Simulation summary

Hg6 S2 Se1 Te3 (P1, #1) by Stillinger-Weber (force field) => isotropic shear modulus μ (Hill approximation) 16.97 GPa, polycrystalline Young's modulus (Hill) 45.76 GPa, highest Γ-point phonon frequency of the simulation cell 335.9 1/cm, energy of mixing ΔE_mix (reference states: Hg3SSe2 and Hg3STe2, both in space group Cmc21) 2.701 meV/atom, Voigt-Reuss-Hill Poisson ratio ν_VRH 0.349, longitudinal sound speed in the polycrystalline material 3.006 km s⁻¹
Cs1 K1 Rb2 Te2 (P-3m1, #164) by vdW-DF => isotropic shear modulus μ (Hill approximation) 6.55 GPa, polycrystalline Young's modulus (Hill) 17.17 GPa, elastic stiffness coefficient c11 30.17 GPa, elastic stiffness coefficient c12 19.60 GPa, elastic stiffness coefficient c13 7.60 GPa
Cu1 Hf1 In1 Rh1 (F-43m, #216) by SevenNet-0 (machine-learned potential) => isotropic shear modulus μ (Hill approximation) 14.53 GPa, polycrystalline Young's modulus (Hill) 42.31 GPa, elastic stiffness coefficient c11 160.5 GPa, elastic stiffness coefficient c12 157.7 GPa, elastic stiffness coefficient c44 41.82 GPa, Voigt-Reuss-Hill Poisson ratio ν_VRH 0.456
Au1 Cu1 Ni2 (P4/mmm, #123) by PET-OMat-S (machine-learned potential) => isotropic shear modulus μ (Hill approximation) 59.40 GPa, polycrystalline Young's modulus (Hill) 160.0 GPa, elastic stiffness coefficient c11 218.2 GPa, elastic stiffness coefficient c12 147.9 GPa, elastic stiffness coefficient c13 153.0 GPa, elastic stiffness coefficient c33 218.8 GPa
Cu1 Y4 Zn1 (P4/mmm, #123) by MACE-MPA-0 (machine-learned potential) => isotropic shear modulus μ (Hill approximation) 26.28 GPa, polycrystalline Young's modulus (Hill) 67.35 GPa, elastic stiffness coefficient c11 86.76 GPa, elastic stiffness coefficient c12 33.48 GPa, elastic stiffness coefficient c13 38.80 GPa, elastic stiffness coefficient c33 67.95 GPa
Ca1 Cu1 Si2 (P63/mmc, #194) by DFT (PBEsol) => isotropic shear modulus μ (Hill approximation) 32.30 GPa, polycrystalline Young's modulus (Hill) 84.80 GPa, elastic stiffness coefficient c11 139.4 GPa, elastic stiffness coefficient c12 92.32 GPa, elastic stiffness coefficient c13 39.28 GPa, elastic stiffness coefficient c33 95.04 GPa
As1 Ca2 Mg1 Sb1 (Cmc21, #36) by SevenNet-0 (machine-learned potential) => isotropic shear modulus μ (Hill approximation) 15.30 GPa, polycrystalline Young's modulus (Hill) 40.17 GPa, Voigt-Reuss-Hill Poisson ratio ν_VRH 0.313, longitudinal sound speed in the polycrystalline material 3.987 km s⁻¹, polycrystalline shear wave velocity 2.079 km s⁻¹, Debye characteristic temperature from elastic data 227.4 K
YFe2Ga2C (P4/mmm) by PET-OMat-S (machine-learned potential) => isotropic shear modulus μ (Hill approximation) 105.0 GPa, polycrystalline Young's modulus (Hill) 255.4 GPa, elastic stiffness coefficient c11 315.8 GPa, elastic stiffness coefficient c12 80.99 GPa, elastic stiffness coefficient c13 86.41 GPa, elastic stiffness coefficient c33 225.0 GPa
CdSe (Fm-3m) by DFT (r2SCAN) => isotropic shear modulus μ (Hill approximation) 33.62 GPa, polycrystalline Young's modulus (Hill) 87.09 GPa, elastic stiffness coefficient c11 121.9 GPa, elastic stiffness coefficient c12 45.43 GPa, elastic stiffness coefficient c44 30.85 GPa, Voigt-Reuss-Hill Poisson ratio ν_VRH 0.295 [experimental value: CdSe (P63mc): shear modulus = 15.3 GPa, Young's modulus = 42 GPa, Poisson's ratio = 0.37]
Co1 Mo1 Pt2 (P4/mmm, #123) by SevenNet-l3i5 (machine-learned potential) => isotropic shear modulus μ (Hill approximation) 96.22 GPa, polycrystalline Young's modulus (Hill) 252.2 GPa, elastic stiffness coefficient c11 393.3 GPa, elastic stiffness coefficient c12 121.3 GPa, elastic stiffness coefficient c13 167.4 GPa, elastic stiffness coefficient c33 303.0 GPa
Al1 Fe4 Mn2 Sn5 (Immm, #71) by MACE-MPA-0 (machine-learned potential) => isotropic shear modulus μ (Hill approximation) 49.29 GPa, polycrystalline Young's modulus (Hill) 125.4 GPa, highest Γ-point phonon frequency of the simulation cell 253.1 1/cm, energy of mixing ΔE_mix (reference states: MnFe2Sn3 and MnFe2Al3, both in space group Cmmm) 23.39 meV/atom, Voigt-Reuss-Hill Poisson ratio ν_VRH 0.272, longitudinal sound speed in the polycrystalline material 4.615 km s⁻¹
Al1 N1 Ta1 Ti1 (P-6m2, #187) by PET-MAD-S 1.6 (machine-learned potential) => isotropic shear modulus μ (Hill approximation) 114.7 GPa, polycrystalline Young's modulus (Hill) 276.8 GPa, elastic stiffness coefficient c11 282.9 GPa, elastic stiffness coefficient c12 75.19 GPa, elastic stiffness coefficient c13 93.19 GPa, elastic stiffness coefficient c33 330.8 GPa
Ag1 Al1 As1 Au1 S4 (P1, #1) by DFT (r2SCAN) => isotropic shear modulus μ (Hill approximation) 15.62 GPa, polycrystalline Young's modulus (Hill) 40.96 GPa, highest Γ-point phonon frequency of the simulation cell 502.0 1/cm, Voigt-Reuss-Hill Poisson ratio ν_VRH 0.311, longitudinal sound speed in the polycrystalline material 3.384 km s⁻¹, polycrystalline shear wave velocity 1.773 km s⁻¹
Ir1 Pd1 Ti6 (I4/mmm, #139) by PET-OMat-S (machine-learned potential) => isotropic shear modulus μ (Hill approximation) 54.33 GPa, polycrystalline Young's modulus (Hill) 144.0 GPa, elastic stiffness coefficient c11 211.5 GPa, elastic stiffness coefficient c12 93.67 GPa, elastic stiffness coefficient c13 113.6 GPa, elastic stiffness coefficient c33 175.4 GPa
Mg2SiGeAs4 (I-4) by MACE-MPA-0 (machine-learned potential) => isotropic shear modulus μ (Hill approximation) 22.13 GPa, polycrystalline Young's modulus (Hill) 59.21 GPa, highest Γ-point phonon frequency of the simulation cell 359.2 1/cm, energy of mixing ΔE_mix (reference states: MgSiAs2 and MgGeAs2, both in space group I-42d) -4.379 meV/atom, Voigt-Reuss-Hill Poisson ratio ν_VRH 0.338, longitudinal sound speed in the polycrystalline material 4.900 km s⁻¹
Ga1 Gd3 O1 (Pm-3m, #221) by MACE-MPA-0 (machine-learned potential) (remark: not the ground state) => isotropic shear modulus μ (Hill approximation) 41.89 GPa, polycrystalline Young's modulus (Hill) 108.5 GPa, elastic stiffness coefficient c11 154.5 GPa, elastic stiffness coefficient c12 55.23 GPa, elastic stiffness coefficient c44 37.39 GPa, Voigt-Reuss-Hill Poisson ratio ν_VRH 0.295
AgRh2Si (P4/mmm) by MACE-MPA-0 (machine-learned potential) => isotropic shear modulus μ (Hill approximation) 57.57 GPa, polycrystalline Young's modulus (Hill) 153.0 GPa, elastic stiffness coefficient c11 276.9 GPa, elastic stiffness coefficient c12 107.9 GPa, elastic stiffness coefficient c13 109.3 GPa, elastic stiffness coefficient c33 171.8 GPa
Ga5 N1 P4 (Imm2, #44) by GFN1-xTB (tight binding) => isotropic shear modulus μ (Hill approximation) 39.86 GPa, polycrystalline Young's modulus (Hill) 100.7 GPa, Voigt-Reuss-Hill Poisson ratio ν_VRH 0.263, empirically estimated Vickers hardness 6.019 GPa, longitudinal sound speed in the polycrystalline material 5.603 km s⁻¹, polycrystalline shear wave velocity 3.179 km s⁻¹
Al4 As4 Bi1 Ga1 (I-4m2, #119) by DFT (PBEsol) => isotropic shear modulus μ (Hill approximation) 35.09 GPa, polycrystalline Young's modulus (Hill) 89.08 GPa, elastic stiffness coefficient c11 120.0 GPa, elastic stiffness coefficient c12 25.53 GPa, elastic stiffness coefficient c13 47.99 GPa
In1 Ni5 (P-62m, #189) by SevenNet-0 (machine-learned potential) => isotropic shear modulus μ (Hill approximation) 50.52 GPa, polycrystalline Young's modulus (Hill) 136.4 GPa, elastic stiffness coefficient c11 193.4 GPa, elastic stiffness coefficient c12 111.6 GPa, elastic stiffness coefficient c13 123.7 GPa, elastic stiffness coefficient c33 287.2 GPa
Pt2Cu3Ag3 (Fmmm) by PET-OMAD-S (machine-learned potential) => isotropic shear modulus μ (Hill approximation) 50.79 GPa, polycrystalline Young's modulus (Hill) 138.0 GPa, highest Γ-point phonon frequency of the simulation cell 246.9 1/cm, Voigt-Reuss-Hill Poisson ratio ν_VRH 0.358, longitudinal sound speed in the polycrystalline material 4.184 km s⁻¹, polycrystalline shear wave velocity 1.965 km s⁻¹
Al2 Te6 Zn3 (R3, #146) by MACE-MPA-0 (machine-learned potential) => isotropic shear modulus μ (Hill approximation) 17.93 GPa, polycrystalline Young's modulus (Hill) 45.65 GPa, elastic stiffness coefficient c11 58.01 GPa, elastic stiffness coefficient c12 24.91 GPa, elastic stiffness coefficient c13 15.92 GPa, elastic stiffness coefficient c33 72.50 GPa
O8 Si3 Ti1 (Cmmm, #65) by DFT (PBEsol) => isotropic shear modulus μ (Hill approximation) 172.8 GPa, polycrystalline Young's modulus (Hill) 428.1 GPa, Voigt-Reuss-Hill Poisson ratio ν_VRH 0.238, longitudinal sound speed in the polycrystalline material 10.89 km s⁻¹, polycrystalline shear wave velocity 6.382 km s⁻¹
La1 Sc2 Zn1 (P4mm, #99) by PET-OMat-S (machine-learned potential) => isotropic shear modulus μ (Hill approximation) 22.31 GPa, polycrystalline Young's modulus (Hill) 57.87 GPa, elastic stiffness coefficient c11 70.76 GPa, elastic stiffness coefficient c12 28.81 GPa, elastic stiffness coefficient c13 42.04 GPa, elastic stiffness coefficient c33 59.55 GPa